Calculated properties

Q: What does PBE0-D3(BJ)//ωB97X-D3(BJ) give for gaseous [GaI3]2 (name: gallium triiodide dimer) (remark: not checked against measurements)?
A: The adiabatic ionization energy (the cation is rearranged) is 8.31 eV and the adiabatic electron affinity (the anion is rearranged) is 2.70 eV.

Q: What does r2SCAN-D4//ωB97X-D3(BJ) give for gaseous Co2(CO)8 (name: dicobalt octacarbonyl) (remark: not checked against measurements; the double hybrid and the other functionals disagree)?
A: The adiabatic ionization energy (the cation is rearranged) is 7.91 eV, the vertical electron affinity is 1.54 eV and the adiabatic electron affinity (the anion is rearranged) is 2.42 eV.

Task: estimate the CCSD(T)//ωB97X-D3(BJ) result for gaseous ZnMe(nBu) (name: butyl(methyl)zinc) (remark: not checked against measurements).
Answer: adiabatic ionization energy 8.37 eV

Q: What does CCSD(T)//ωB97X-D3(BJ) give for gaseous BMe2(NMe2) (name: (dimethylamino)dimethylborane) (remark: not checked against measurements)?
A: The adiabatic ionization energy is 8.51 eV.